Calculated properties

Crystal; System; Theory; Remark; Result
wurtzite ZnO:Y with 4.17% cation-site substitution and 2.08% of cation sites vacant for charge compensation; zero external stress, random alloy modelled by one Zn45Y2O48 SQS, no domain walls; DFT-r2SCAN; not checked against measurements; "stress-form piezoelectric constant (e33) 1.35 C m⁻²; stress-form piezoelectric constant (e31) -0.51 C m⁻²; stress-form piezoelectric constant (e15) -0.44 C m⁻²; effective piezoelectric stress coefficient e31,f of a clamped film -1.18 C m⁻²"
polar orthorhombic HfO2 (space group Pca2_1) with 9.38% of the cations replaced by Al and 9.38% by V; zero external stress, one Hf26Al3V3O64 SQS supercell, one domain, index 1 for the long axis and 3 for the polar axis, pointing along P relative to fluorite; DFT (LDA); "not checked against measurements; functionals disagree widely"; stress-form piezoelectric constant (e33) -1.50 C m⁻²
wurtzite-structure GaN containing 25 at.% calcium and 12.5 at.% niobium relative to total cations; zero external stress, random alloy modelled by one Ga30Ca12Nb6N48 SQS, no domain walls; r2SCAN+rVV10; "not checked against measurements; functionals disagree widely"; stress-form piezoelectric constant (e33) 0.27 C m⁻²
wurtzite ZnO:Sn with 2.08% cation-site substitution and 2.08% of cation sites vacant for charge compensation; zero external stress, random alloy modelled by one Zn46SnO48 SQS, no domain walls; DFT (LDA); "not checked against measurements; the gap is narrow, which makes responses unsure"; "stress-form piezoelectric constant (e33) 1.46 C m⁻²; stress-form piezoelectric constant (e31) -0.57 C m⁻²; stress-form piezoelectric constant (e15) -0.50 C m⁻²; effective piezoelectric stress coefficient e31,f of a clamped film -1.36 C m⁻²"
polar orthorhombic (Pca21) ZrO2 with Sc on 3.12% of the cation sites and H on 1.56% of the anion sites; stress-free, one quasi-random Zr31ScO63H cell, single domain, axis 1 the long one and 3 along the polarization as counted from fluorite; r2SCAN+rVV10; not checked against measurements; "stress-form piezoelectric constant (e33) -1.56 C m⁻²; stress-form piezoelectric constant (e31) -1.59 C m⁻²; stress-form piezoelectric constant (e32) -1.84 C m⁻²; stress-form piezoelectric constant (e15) -0.25 C m⁻²; stress-form piezoelectric constant (e24) 0.69 C m⁻²"
polar orthorhombic HfO2 (space group Pca2_1) with 3.12% of the cations replaced by Ca and 3.12% by W; zero external stress, one Hf30CaWO64 SQS supercell, one domain, index 1 for the long axis and 3 for the polar axis, pointing along P relative to fluorite; r2SCAN+rVV10; not checked against measurements; "stress-form piezoelectric constant (e33) -1.43 C m⁻²; stress-form piezoelectric constant (e31) -1.88 C m⁻²; stress-form piezoelectric constant (e32) -1.50 C m⁻²; stress-form piezoelectric constant (e15) -0.26 C m⁻²; stress-form piezoelectric constant (e24) 0.64 C m⁻²"
polar orthorhombic (Pca21) Hf0.5Zr0.5O2 with Al on 3.12% of the cation sites and H on 1.56% of the anion sites; stress-free, one quasi-random Zr16Hf15AlO63H cell, single domain, axis 1 the long one and 3 along the polarization as counted from fluorite; DFT-PBEsol; not checked against measurements; "stress-form piezoelectric constant (e33) -1.58 C m⁻²; stress-form piezoelectric constant (e31) -1.58 C m⁻²; stress-form piezoelectric constant (e32) -1.60 C m⁻²; stress-form piezoelectric constant (e15) -0.25 C m⁻²; stress-form piezoelectric constant (e24) 0.73 C m⁻²"